Calculations on Ca2FeO3Br (P4/nmm) with r2SCAN+U+rVV10 (remark: without LO-TO splitting) yield a highest optical phonon frequency at Γ of 703 cm^-1.
Calculations on conduction-band electrons in orthorhombic AlInS$_3$ (Cmc2$_1$, orthorhombic) with HSE06 with spin–orbit coupling yield a Seebeck coefficient (1e+18 cm⁻³ doping, 300 K) of -477 μV K⁻¹, a Seebeck coefficient (1e+19 cm⁻³ doping, 300 K) of -282 μV K⁻¹, a Seebeck coefficient (1e+20 cm⁻³ doping, 300 K) of -117 μV K⁻¹ and a Seebeck coefficient (1e+21 cm⁻³ doping, 300 K) of -37 μV K⁻¹.